Calculated properties

Task: estimate the PBE result for a palladium monosilicide(001) slab (space group P213) (7.3 Å thick film).
Answer: average nearest-neighbor distance 2.477 Å, film thickness t from the outermost nuclear positions 5.554 Å and shortest interatomic contact 2.425 Å